With vdW-DF-cx, we obtain for InGaAl4N6 in Cm a calculated VBM–CBM gap of 2.58 eV. With DFT (LDA), we obtain for Sn3PtSe8 in C2/m (+1% biaxial strain in the (001) plane, other dimensions held) a calculated VBM–CBM gap of 0.36 eV. Calculations on La2MoSbSe2 in P-4m2 with optB88-vdW yield a calculated VBM–CBM gap of 0.00 eV. Calculations on HfZr3O8 in P-4m2 (-4.5% biaxial strain in the (001) plane) with mBJ yield a calculated VBM–CBM gap of 5.38 eV.